Formula  Space group  Theory  Calculated gap between filled and empty levels [eV]
Ga$_3$AsSb$_2$  Pmm2  BEEF-vdW  0.024